crystal; space group; theory; density ρ [g/cm³]; energy relative to the most stable decomposition products [meV per atom]; cohesive energy [eV/atom]; density of states at the Fermi level [per eV per atom]
In₃WO₆; Pm; DFT (r2SCAN); 6.42; 36; 5.05; 0.06